First-principles data

## TiBrI2 [Ama2], ε_[010] = +2%, uniaxial
r2SCAN+D3(BJ) results
longest distance from I to its first shell of neighbours: 2.795 Å
mean transverse strain: -0.237 %

## SbI3Cl8 [P-1]
r2SCAN+D3(BJ) results
longest distance from I to its first shell of neighbours: 2.912 Å

## C14H12F12I2N2 [P-1], at p = 4 GPa
r2SCAN+D3(BJ) results
longest distance from I to its first shell of neighbours: 2.154 Å
change in volume: -17.59 %

## ICl3 [P-1], at p = 0.5 GPa
HSE06+D3 results
longest distance from I to its first shell of neighbours: 2.353 Å
change in volume: -7.156 %

## Hg2Cs2Br2I3Cl [Pm], ε_[001] = -0.8%, uniaxial
DFT (r2SCAN) results
longest distance from I to its first shell of neighbours: 2.783 Å
mean transverse strain: 0.201 %

## CI2Se4 [Pna21], at p = 2 GPa
HSE06+D3 results
longest distance from I to its first shell of neighbours: 2.824 Å
change in volume: -14.82 %

## YbI2 [Pnnm]
hybrid DFT (HSE06) results
longest distance from I to its first shell of neighbours: 3.149 Å

## FeLiBr2I2 [C2], (001) in-plane biaxial strain of +1.5%
hybrid DFT (HSE06) results
longest distance from I to its first shell of neighbours: 2.822 Å
strain normal to the (001) plane: -0.946 %